Computed values

According to rev-vdW-DF2, MoF3* dissociation to MoF2* and F* on the Mo/N termination of β-Mo2N(001) (remark: this method missed its lab check) has an activation barrier from the adsorbed reactant of 0.50 eV.

At the PBEsol level, rock salt-type AlN:La (8.33% of cations) (cell and ions relaxed to zero stress, single Al44La4N48 SQS cell) (remark: the same calculation in r2SCAN+rVV10 missed its lab check) shows an energy relative to the wurtzite phase of 307.5 meV per formula unit.

According to DD-RSH-CAM, a Ti dopant on a B site in h-BN (remark: less sure for a partly filled d or f shell; this method missed its lab check) has a transition level above valence band (+1/0) of 3.58 eV, a transition level below conduction band (+1/0) of 3.15 eV, a transition level above valence band (0/-1) of 5.41 eV and a transition level below conduction band (0/-1) of 1.32 eV.

At the PBEsol (partly with r2SCAN force constants) + T-matrix and Boltzmann transport level, Cu on C's site in 3C-SiC (F-43m) (charge +3, Cu relaxed off the site, like an interstitial beside a vacancy, no free-carrier scattering, 1e20 defects/cm³) (remark: the same calculation in r2SCAN missed its lab check on dopants that give free carriers; the defect's scattering is probably a little low; may not be converged in the phonon mesh; from a small supercell, whose images affect the defect strongly) shows a lattice thermal conductivity at 300 K (with only the defect's force-constant change) of 192 W/(m K).

According to ωB97M-V/SMD//B3LYP-D4, the splitting of the Si–Si bond of the SiGe model cluster SiH(GeH3)2-SiH3 with water as both reactant and solvent (pure water, 3 explicit water molecules added, direct reaction, no adduct formed) (remark: this method missed its lab check) has a gas-phase electronic part of the Gibbs energy barrier at 25 °C of 178.4 kJ/mol, a continuum solvation part of the Gibbs energy barrier at 25 °C of -71.2 kJ/mol, a zero-point part of the Gibbs energy barrier at 25 °C of -1.2 kJ/mol, a thermal enthalpy part of the Gibbs energy barrier at 25 °C of 0.9 kJ/mol and an entropic (-TΔS) part of the Gibbs energy barrier at 25 °C of 41.4 kJ/mol.

According to r2SCAN on HSE06 geometries, a Ru dopant on a Hf site in monoclinic HfO2 (P2_1/c) (charge 0, spin 1, about C1 symmetry, nucleus: Hf with 7 O at 2.04 to 2.22 Å, 3.16 Å from the atom with the most spin) (remark: hardly checked against measurements for such a metal; the isotropic part lacks core polarization) has an isotropic ¹⁷⁷Hf hyperfine coupling a of 9.49 MHz and an axial ¹⁷⁷Hf hyperfine coupling b (A∥ = a + 2b) of 0.53 MHz.

According to r2SCAN, an O vacancy plus added SH near the interface between amorphous Al2O3 and the amorphous InGaZnO4 beneath it (depth in a-InGaZnO4 = 0.2 Å, relative to interface 1) (remark: one site in one model; the glass itself may hold the carrier; the passivant doesn't stay bonded at the defect; the same calculation in HSE06 missed its lab check) has a transition level above valence band of amorphous InGaZnO4 (+3/+1) of 1.10 eV.

According to PBE0-D3(BJ)//ωB97X-D3(BJ), the dissociative attachment process e + SiClBr2I → Cl⁻ + SiBr2I in the gas phase (remark: not checked against measurements) has a thermochemical threshold energy at 0 K of 0.79 eV.

At the r2SCAN+rVV10 level, an inhibitor layer of diethyl disulfide (bound by Et2S2 → 2 C2H5S*) on bare (110) face of molybdenum (1.54 nm² supercell) (remark: this method missed its lab check on layers' densities and losses) shows a saturation coverage (until sites run out or further molecules gain over 2.1 eV less than the first) of 2.6 molecules per nm².

At the HSE06 + Boltzmann transport with a constant mean free path level, V2B3 (Cmcm) (r2SCAN cell and atomic positions, with b > a > c) (remark: not checked against measurements) shows a transverse orbital magnetoresistance Δρ/ρ (averaged over three axes, with field times mean free path at 100 T nm) of 2.0 %, a transverse orbital magnetoresistance Δρ/ρ (averaged over three axes, with field times mean free path at 1000 T nm) of 47 %, a longitudinal orbital magnetoresistance Δρ/ρ (averaged over three axes, with field times mean free path at 100 T nm) of 1.2 % and a longitudinal orbital magnetoresistance Δρ/ρ (averaged over three axes, with field times mean free path at 1000 T nm) of 19 %.

According to LC-ωPBE-D3(BJ)/SMD//B3LYP-D4, the cleavage of the Si–O bond by aqueous OH⁻ in the Si(OH)2F-OSi(OH)3 cluster model of SiO2 (2 additional explicit H₂O, etchant at 1 mol L⁻¹, alternative pathway (associative) rather than the lowest found) (remark: this method missed its lab check) has a Gibbs energy barrier at 25 °C (largest rise from the reactants or any minimum reached first) of 44.1 kJ/mol.

According to r2SCAN, an O atom (bonded to 4 Zn; 2.92 Å from the defect) at interstitial H (charge -1; as H on metal; nearest metals Zn at 1.7 Å, Zn at 2.0 Å, Zn at 2.2 Å, Zn at 3.0 Å and Ga at 3.2 Å) in amorphous Ga-Zn oxide (Ga:Zn = 1:5) (remark: not checked against measurements; a learned potential made the glass; usually not the lowest form at this charge; without the cell's charged background, about 0.2 eV higher per unit of positive charge; with the core hole its sign may differ) has an initial-state O 1s binding-energy shift (relative to its element's mean in the defect-free film) of -0.25 eV and an initial-state O 1s binding-energy shift (relative to the same atom without the defect) of -0.20 eV.

According to DD-r2SCAN, a Re dopant on a Ga site in InGaZnO4 (P2/m) (ordered cation arrangement, net magnetization 2 μB (q = +2), 3 μB (q = +1)) has a transition level above valence band (+2/+1) of 3.25 eV and a transition level below conduction band (+2/+1) of 0.83 eV.

According to ωB97M-V//r2SCAN+rVV10, the reaction N-H* + Ru(EtCp)2 → N-Ru(EtCp)* + EtCpH (Ru(EtCp)2 = bis(ethylcyclopentadienyl)ruthenium) at a full inhibitor layer of butanoic acid (bound by nPrCOOH + NH2* → C4H7O2* + NH3; 4.3 per nm²), less one molecule per cell, on amorphous Si3N4 with 4.3 NH2 and 4.3 NH per nm² (1.16 nm² cell) (remark: not checked against measurements; its edge-sharing tetrahedra may be unusually reactive; one patch of a glass that a learned potential made; the separated products may be too high; the slab has a lower form) has a reaction energy (from the separated reactants to the separated products) of 2.42 eV.

According to HSE06+rVV10 on r2SCAN+rVV10 geometries, Pd single atom on a free-standing 1H-MoSe2 monolayer with a single O-for-Se substitution in the top Se layer (remark: the same calculation in r2SCAN+rVV10 missed its lab check) has a binding energy (at its deepest site, against the free atom, positive if bound) of 2.06 eV, an energy relative to the free atom (at the transition state for passing through) of 1.38 eV, an energy relative to an adatom on the pristine sheet (at its deepest site) of 0.01 eV and an energy relative to an adatom on the pristine sheet (at the transition state for passing through) of 3.45 eV.

According to rev-vdW-DF2//r2SCAN+rVV10, a neutral Ge atom on Si's site in clean Si(001)-2×1, with its top layer of Ge (2.36 nm² cell) (remark: r2SCAN+rVV10 missed its lab check) has a segregation energy from the ninth atomic layer to the second atomic layer (negative if favourable) of -0.10 eV, a segregation energy from the ninth atomic layer to the third atomic layer (between the dimer rows) (negative if favourable) of -0.04 eV, a segregation energy from the ninth atomic layer to the third atomic layer (under a dimer row) (negative if favourable) of 0.00 eV, a segregation energy from the ninth atomic layer to the fourth atomic layer (between the dimer rows) (negative if favourable) of -0.04 eV, a segregation energy from the ninth atomic layer to the fourth atomic layer (under a dimer row) (negative if favourable) of 0.01 eV and a segregation energy from the ninth atomic layer to the sixth atomic layer (negative if favourable) of 0.00 eV.

According to transition-state theory on PBEsol with r2SCAN+rVV10's prefactor, a single Mo atom adsorbed at the B step edge (triangular microfacet) of Cu(111) (remark: the same calculation in r2SCAN+rVV10 missed its lab check on barriers; the adatom is metastable, as it's lower once it enters or rearranges the surface) has a rate per path of hopping along the step's foot (25 °C) of 9e+07 s⁻¹, a rate per path of hopping along the step's foot (100 °C) of 6.5e+08 s⁻¹, a rate per path of hopping along the step's foot (250 °C) of 6.1e+09 s⁻¹ and a rate per path of hopping along the step's foot (400 °C) of 2.1e+10 s⁻¹.

According to harmonic transition-state theory on optB88-vdW//rev-vdW-DF2, the reaction cyclo[C(CH2CH3)(Si)CHCHCHCH]* → (EtCp)* + Si* on Ni/Si-terminated NiSi(010) (axes b < a < c) (remark: the same calculation in rev-vdW-DF2 missed its lab check on barriers) has a log10 of the forward rate constant in s⁻¹ (200 °C) of 8.4, a log10 of the forward rate constant in s⁻¹ (300 °C) of 9.3, a log10 of the forward rate constant in s⁻¹ (400 °C) of 10.0 and a log10 of the backward rate constant in s⁻¹ (300 °C, per site at unit coverages) of 5.6.

According to PBEsol on r2SCAN+rVV10 geometries, tetragonal (P4mm) PbTiO3(001) sandwiched between RuO2-terminated SrRuO3(001) electrodes under short-circuit conditions (17 cation planes with PbO outermost, ε_biaxial = -3%, SrRuO3 (Pm-3m perovskite) strained to the film's in-plane cell, sharp-interface monodomain model) (remark: the same calculation in r2SCAN+rVV10 missed its lab check; sensitive to spin; carriers spilled into the film in r2SCAN+rVV10, so barriers and fields reflect a pinned band edge, not the interface; includes any change in the interface's bonding) has a change in the electron barrier on polarization switching (pointing away from the electrode minus toward it) of 1.71 eV.

At the PBEsol + transition-state theory with r2SCAN vibrations level, Al_Cu–V_Cu defect complex in CuAl2 (I4/mcm) (remark: the same calculation in r2SCAN missed its lab check on diffusion in compounds) shows a log10 of the defect's own diffusion coefficient in cm²/s at 300 °C (along c) of -10.1.

According to PBE0-D3(BJ)//ωB97X-D3(BJ), the gas-phase dissociation Nb(NtBu)(NEt2)3 → Nb(NEt2)3 + NtBu (remark: not checked against measurements) has a bond dissociation energy at 0 K of 5.49 eV.

According to r2SCAN, Ca/Si co-substituted wurtzite AlN with cation-site fractions of 16.7% Ca and 16.7% Si ((0001) film, biaxial strain ε = +1%, one quasi-random cation arrangement in an Al32Ca8Si8N48 cell) (remark: not checked against measurements) has a longitudinal sound speed along c at open circuit of 9.56 km/s.

At the ωB97M-V//ωB97X-D3(BJ) level, the gas-phase dissociation HfCl3(NHMe)⁻ → HfCl2(NHMe) + Cl⁻ (remark: not checked against measurements) shows a dissociation energy at 0 K of 2.38 eV.

At the r2SCAN with semicore states level, an In atom (bonded to 5 O at 2.01 to 2.23 Å) in amorphous In-Ga-Zn oxide (In:Ga:Zn = 10:1:1) (defect-free, quenched sample 3) (remark: such values missed their lab check, which had only other elements; a learned potential made the glass; the sign means little, as η is near 1) shows a quadrupole coupling C_Q of ¹¹⁵In of -168 MHz.